compound & symmetry & theory & minimum optical phonon frequency at q = 0 [1/cm] & highest phonon frequency at Γ with the non-analytical term correction [1/cm] \\
\hline
Cs2SnP2 & Ibam & r2SCAN+rVV10 & 39 & 333 \\